DFT results

Q: What does DFT (r2SCAN) give for AlGe (space group Cm)?
A: The bare Drude plasma energy is 6.00 eV, the smallest principal value of unscreened ħω_p is 1.59 eV, the lowest plasmon energy is 15.33 eV, the onset of interband transitions is 0.32 eV, the solar absorptance of an opaque sample is 45 % and the visible transmittance T_vis at a film thickness of 10 nm is 27 %.

Task: estimate the DFT (r2SCAN) result for Li4SrIn8 (space group I4/mmm).
Answer: interband part of Im ε(ω) at a photon energy of 3 eV 11 and interband part of Im ε(ω) at a photon energy of 5 eV 2.6